DFT results

At the r²SCAN+rVV10 level, a slab model of the orthorhombic Pca21 Hf0.5Zr0.5O2 (001) surface (free-standing, 7 cation layers) (polar axis c, Hf and Zr in alternate planes, bare, faces named by its polarization as cut) (remark: not checked against measurements; the film left that phase as it relaxed, and what it became depends on the search) shows a mean bond length in cation layer 1 (counted from the polarization's positive face) of 2.045 Å, a mean bond length in cation layer 2 (counted from the polarization's positive face) of 2.091 Å, a mean bond length in cation layer 3 (counted from the polarization's positive face) of 2.105 Å, a mean bond length in cation layer 4 (counted from the polarization's positive face) of 2.126 Å, a mean bond length in cation layer 5 (counted from the polarization's positive face) of 2.126 Å and a mean bond length in cation layer 6 (counted from the polarization's positive face) of 2.119 Å. According to r²SCAN+rVV10, a slab model of the orthorhombic Pca21 ZrO2 (101) surface (free-standing, 8 cation layers) (polar axis c, with 1 × (Cl⁻ added on the positive face and H⁺ added on the negative face) per 37 Å² cell) (remark: not checked against measurements) has a mean bond length in cation layer 1 (counted from the polarization's positive face) of 2.119 Å, a mean bond length in cation layer 2 (counted from the polarization's positive face) of 2.163 Å, a mean bond length in cation layer 3 (counted from the polarization's positive face) of 2.150 Å, a mean bond length in cation layer 4 (counted from the polarization's positive face) of 2.151 Å, a mean bond length in cation layer 5 (counted from the polarization's positive face) of 2.148 Å and a mean bond length in cation layer 6 (counted from the polarization's positive face) of 2.147 Å. At the r²SCAN+rVV10 level, a free-standing (001) film of 6 cation layers cut from tetragonal (P42/nmc) HfO2 (indexed on a 3.6 × 3.6 × 5.2 Å cell, with 1 × (3 O replaced by 2 N) on each face per 25 Å² cell) (remark: not checked against measurements; the film left that phase as it relaxed, and what it became depends on the search) shows a mean bond length in cation layer 1 (counted from the surface, mean of both faces) of 2.070 Å, a mean bond length in cation layer 2 (counted from the surface, mean of both faces) of 2.125 Å and a mean bond length in cation layer 3 (counted from the surface, mean of both faces) of 2.132 Å. According to r²SCAN+rVV10, a free-standing (110) film of 3 cation layers cut from rutile (P42/mnm) TiO2 (bare) (remark: not checked against measurements) has a mean bond length in cation layer 1 (counted from the surface, mean of both faces) of 1.921 Å and a mean bond length in cation layer 2 (counted from the surface, mean of both faces) of 1.942 Å. At the r²SCAN+rVV10 level, a free-standing (0001) film of 5 cation layers cut from layered hexagonal (P63/mmc) ZnO (indexed on a 3.4 × 3.4 × 4.4 Å cell, bare) (remark: not checked against measurements) shows a mean bond length in cation layer 1 (counted from the surface, mean of both faces) of 2.002 Å, a mean bond length in cation layer 2 (counted from the surface, mean of both faces) of 2.027 Å and a mean bond length in cation layer 3 (counted from the surface, mean of both faces) of 2.027 Å.